DFT results

HSE06 hybrid DFT run on unsaturated bond on a Si atom bonded to three O atoms, close to the interface of SiO2 on Si(001), 3.1 Å into the a-SiO2 from interface 1 (remark: one site in one model; one charge is only metastable; this method missed its lab check) finished: transition level above valence band of Si (0/-1) = 1.52 eV